Pb2CdSnS4 [R-3m] by r2SCAN+SOC (remark: doubtful) → mean electron effective mass 0.18 m_e
CO2 [Pa-3] by rVV10 → mean electron effective mass 0.71 m_e